Simulation summary

[r2SCAN+rVV10] Si(111)(2×2) + 15.6 F/nm², adsorbed on the bare adatom–rest-atom surface, reaction F(g) → F(surface), in-plane supercell area: 1.53 nm2 (remark: this method missed its lab check on metals; a rebuilt layer, which a real surface needn't reach): mean reaction energy (from zero up to this coverage) = -5.32 eV
[RPBE//r2SCAN+rVV10] initially bare monoclinic WO3(001), after replacing 2.8 O per nm² by 2 Br each, reaction O(surface) + Br2(g) → 2 Br(surface) + 1/2 O2(g), 1.08 nm² cell (remark: not checked against measurements): mean reaction energy (from zero up to this coverage) = 1.76 eV
[RPBE//r2SCAN+rVV10] initially bare Si0.5Ge0.5(100)-p(2×2) with buckled dimers after adsorption of 0.8 O per nm², reaction 1/2 O2(g) → O(surface), in-plane supercell area: 1.23 nm2 (remark: r2SCAN+rVV10 missed its lab check on metals; a rebuilt layer, which a real surface needn't reach; one random arrangement of the alloy): mean reaction energy (from zero up to this coverage) = -3.21 eV
[rev-vdW-DF2//r2SCAN+rVV10] Br adsorbed on clean W(110), coverage 10.6 nm⁻², reaction 1/2 Br2(g) → Br(surface), in-plane supercell area: 0.85 nm2 (remark: r2SCAN+rVV10 missed its lab check): mean reaction energy (from zero up to this coverage) = -1.95 eV, mean reaction energy (from 7.1 per nm² up to this coverage) = -0.94 eV
[rev-vdW-DF2//r2SCAN+rVV10] initially bare Ir(100), after adsorbing 6.8 Br per nm², reaction HBr(g) → Br(surface) + 1/2 H2(g), 1.18 nm² cell (remark: r2SCAN+rVV10 missed its lab check): mean reaction energy (from zero up to this coverage) = -1.51 eV
[rev-vdW-DF2//r2SCAN+rVV10] F/4H-SiC(11-20) at 29.8 F per nm², starting from the bare surface, reaction HF(g) → F(surface) + 1/2 H2(g), in-plane supercell area: 1.07 nm2 (remark: r2SCAN+rVV10 missed its lab check on metals; a rebuilt layer, which a real surface needn't reach): mean reaction energy (from zero up to this coverage) = -1.09 eV
[HSE06//r2SCAN+rVV10] initially pristine α-Al2O3(1-102) after substitution of 2 Cl for each of 4.1 O atoms per nm², reaction O(surface) + 2 HCl(g) → 2 Cl(surface) + H2O(g), in-plane supercell area: 1.22 nm2 (remark: not checked against measurements; a rebuilt layer, which a real surface needn't reach): mean reaction energy (from zero up to this coverage) = -0.96 eV, mean reaction energy (from 1.6 per nm² up to this coverage) = -0.86 eV
[HSE06//r2SCAN+rVV10] Br/GaAs(110) with 5.9 Br atoms nm⁻² adsorbed on the originally clean surface, reaction HBr(g) → Br(surface) + 1/2 H2(g), in-plane supercell area: 1.35 nm2 (remark: r2SCAN+rVV10 missed its lab check on metals; a rebuilt layer, which a real surface needn't reach): mean reaction energy (from zero up to this coverage) = -0.92 eV
[rev-vdW-DF2//r2SCAN+rVV10] initially bare rutile GeO2(110), after adsorbing 2.8 HF per nm², reaction HF(g) → HF(surface, split or whole), 1.07 nm² cell (remark: not checked against measurements; sensitive to the slab's thickness): mean reaction energy (from zero up to this coverage) = -1.57 eV, mean reaction energy (from 1.9 per nm² up to this coverage) = -1.52 eV
[r2SCAN+rVV10] initially bare Ag(111), after adsorbing 6.9 Br per nm², reaction HBr(g) → Br(surface) + 1/2 H2(g), 0.86 nm² cell (remark: this method missed its lab check; a rebuilt layer, which a real surface needn't reach): mean reaction energy (from zero up to this coverage) = -1.16 eV
[r2SCAN+rVV10] H adsorbed on clean Nb(110), coverage 6.5 nm⁻², reaction 1/2 H2(g) → H(surface), in-plane supercell area: 0.92 nm2 (remark: this method missed its lab check): mean reaction energy (from zero up to this coverage) = -1.10 eV, mean reaction energy (from 4.3 per nm² up to this coverage) = -1.11 eV
[RPBE//r2SCAN+rVV10] initially bare anatase TiO2(001), after adsorbing 5.5 HCl per nm², reaction HCl(g) → HCl(surface, split or whole), 1.28 nm² cell (remark: not checked against measurements; a rebuilt layer, which a real surface needn't reach; the starting surface has a lower form): mean reaction energy (from zero up to this coverage) = -0.80 eV, mean reaction energy (from 3.1 per nm² up to this coverage) = -0.17 eV
[rev-vdW-DF2//r2SCAN+rVV10] reconstructed α-cristobalite SiO2(101) with NH2, after adsorbing 3.7 HCl per nm², reaction HCl(g) → HCl(surface, split or whole), in-plane supercell area: 1.63 nm2 (remark: not checked against measurements; the surface is metastable, as it has a lower form): mean reaction energy (from zero up to this coverage) = -0.94 eV, mean reaction energy (from 2.5 per nm² up to this coverage) = -0.93 eV
[r2SCAN+rVV10] N adsorbed on clean Rh(111), coverage 1.3 nm⁻², reaction 1/2 N2(g) → N(surface), in-plane supercell area: 0.75 nm2 (remark: this method missed its lab check; its electronic state is in doubt; r2SCAN+rVV10's magnetism here may be an artefact): mean reaction energy (from zero up to this coverage) = -0.59 eV
[r2SCAN+rVV10] initially bare diamond(100), with symmetric dimers (2×1), after adsorbing 15.8 HF per nm², reaction HF(g) → HF(surface, split or whole), in-plane supercell area: 1.01 nm2 (remark: this method missed its lab check on metals; r2SCAN+rVV10's magnetism here may be an artefact): mean reaction energy (from zero up to this coverage) = -1.86 eV, mean reaction energy (from 11.9 per nm² up to this coverage) = -0.45 eV
[RPBE//r2SCAN+rVV10] H adsorbed on clean Mo(100), coverage 5.1 nm⁻², reaction 1/2 H2(g) → H(surface), in-plane supercell area: 0.79 nm2 (remark: r2SCAN+rVV10 missed its lab check; a rebuilt layer, which a real surface needn't reach; r2SCAN+rVV10's magnetism here may be an artefact): mean reaction energy (from zero up to this coverage) = -0.55 eV, mean reaction energy (from 2.5 per nm² up to this coverage) = -0.45 eV